## orthorhombic NbV3Ni8 (space group Immm, no. 71), +0.5% biaxial strain in the (001) plane
hybrid DFT (HSE06) results
electronic density of states near the Fermi level (within about 0.4 eV): 0.366 states/eV per atom
E(ε) − E(0): 0.846 meV atom⁻¹
average in-plane normal stress (+ tensile, − compressive): 2.254 GPa